According to rev-vdW-DF2, the band of the Si-O stretch of OH bonded to Si (mixed with the antisymmetric Si-O stretch of O bonded to two Si; the lower in wavenumber of 2 such; one mode per cell) at the reacting site after the step O-H* + O-Si(nPr)Cl2* → (O)2Si(nPr)Cl* + HCl (earlier: Si(nPr)Cl3 binds at O-H and loses Cl as HCl) on amorphous SiO2 surface with 4.1 OH groups per nm² (lateral cell size 1.5 nm²) (remark: one small patch, and a learned potential made the glass; the product may have lower forms) has a mean bond distance of the stretching bonds of 1.625 Å.

At the LAK on r2SCAN geometries level, an O atom (bonded to 2 In and 1 Ga; 3.99 Å from the defect) at interstitial H (charge -1; as H on metal; nearest metals In at 1.9 Å, Ga at 1.9 Å, Zn at 2.0 Å, Ga at 3.1 Å and Ga at 3.3 Å) in amorphous In-Ga-Zn-O (In:Ga:Zn = 1:3:2) (remark: such values missed their lab check; a learned potential made the glass; usually not the lowest form at this charge) shows a C_Q(¹⁷O) of 5.37 MHz.